Ti₃TaRu₃Co intermetallic [#99] by DFT (PBEsol) -> polycrystalline shear modulus in the Voigt-Reuss-Hill approximation 96.38 GPa, isotropic Young's modulus in the Voigt–Reuss–Hill (VRH) scheme 252.9 GPa, second-order elastic constant C11 390.3 GPa, second-order elastic constant C12 134.5 GPa, second-order elastic constant C13 159.6 GPa, second-order elastic constant C33 333.9 GPa
Ba2CoCuN [P4/mmm] by PET-OMat-S (machine-learned potential) -> second-order elastic constant C44 15.82 GPa, Poisson's ratio (Voigt–Reuss–Hill average) 0.299, longitudinal wave velocity of the polycrystalline aggregate 3.971 km s⁻¹, transverse elastic wave velocity in the polycrystal 2.126 km s⁻¹, Debye temperature from elastic constants 246.8 K
Fe₄Ni₂CdGa intermetallic [#115] by DFT (r2SCAN) -> E_form 0.0 eV per atom
TlMnBr₃ (thallium manganese bromide) [#221] by SCAN -> maximum atom-resolved spin moment 4.433 μ_B
PbZn5Se4Te2 [P3m1] by DFT (r2SCAN) -> E_form -0.6 eV per atom
InPbBi intermetallic [#62] by DFT (r2SCAN) -> calculated density 9.657 g cm⁻³, average nearest-neighbor distance 3.268 Å, a 9.226 Å, b 3.470 Å, length of lattice vector c 11.41 Å, mean bond length between the Pb site and its 10 nearest neighbours 3.477 Å
TiAl7 [Fm-3m] by DFT (LDA) -> density of electronic states g(E) within roughly 0.2 eV on either side of the Fermi level 0.658 states/eV per atom
Pd₄Ag₅ intermetallic [#71] by EAM (force field) -> V/N 16 A^3/atom
TiAg₂Pt intermetallic [#123] by PET-OMat-S (machine-learned potential) -> lowest zone-center optical phonon frequency (negative if imaginary) 65.40 1/cm
C₁₂H₃₆Cl₁₂O₆S₆Tc₃ [#2], pressurized to 3 GPa by vdW-DF-cx -> V/N 11 A^3/atom
BaRhWO₆ (barium rhodium tungsten oxide) [#149] by optPBE-vdW -> theoretical bandgap 0.0 eV
strontium peroxide [#139], pressurized to 3 GPa by hybrid DFT (HSE06) -> electron effective mass 0.57 m₀